First-principles data

According to r²SCAN shifted to the HSE06 gap+SOC, Bi₄Ti₃O₁₂ (No. 9) has a direct absorption edge (α = 1 μm⁻¹) of 3.95 eV, a calculated blueshift of the absorption onset from the bandgap of 0.39 eV, a direct absorption edge (α = 10 μm⁻¹) of 4.27 eV, an α_direct at λ = 589 nm of 0.00 per μm and a limiting efficiency of a 0.5-micrometre-thick solar cell based on the direct absorption spectrum of 0.1 %.
At the r²SCAN shifted to the HSE06 gap level, Rb3Ac2InO6 (C2/m) shows a direct absorption edge (α = 1 μm⁻¹) of 4.13 eV, a calculated blueshift of the absorption onset from the bandgap of 0.55 eV, a direct absorption edge (α = 10 μm⁻¹) of 4.91 eV, an α_direct at λ = 589 nm of 0.00 per μm and a limiting efficiency of a 0.5-micrometre-thick solar cell based on the direct absorption spectrum of 0.0 %.